Simulation summary

## BiNa2SbO6 (1 0 0) (P21/c, monoclinic)
the study of adsorption in HSE06+D4 (starting from r²SCAN's structures) results
E_ads(H) from HSE06+D4: -2.22 eV

## A15 Mo3Al (Pm-3n)
PBEsol results
shear elastic modulus: 131 GPa
Young's modulus of elasticity: 334 GPa

## TiBaO3 (P63/mmc, hexagonal)
r2SCAN results
heat of formation: -3.38 eV per atom
measured: TiBaO3 (P4mm): formation enthalpy = -1659.8 kJ/mol (298 K)

## CoBiTeO6 (P-31c, trigonal)
HSE06 results
calculated electronic band gap: 3.23 eV

## V2Mg3O8 (1 1 0) (P21/c, monoclinic)
the study of adsorption in HSE06 (starting from r²SCAN's structures) results
ΔE_ads(OH) at the HSE06 level: 2.24 eV

## ordered ZnGe0.5Si0.5P2 (I-4, tetragonal)
r2SCAN results
mean atomic volume: 19.4 Å3/atom

## CuBaSF (P4/nmm, tetragonal)
the study of doping limits (r²SCAN, against HSE06's band edges) results
n-type dopability limit below the conduction-band minimum (CBM): 1.86 eV
p-type pinning level E_pin − E_VBM: -0.43 eV
higher of the two doping limits, each measured into the gap from its band edge: 1.86 eV

## Al16HgNi31Hf16 (Cm, monoclinic)
r2SCAN results
heat of formation: -0.60 eV per atom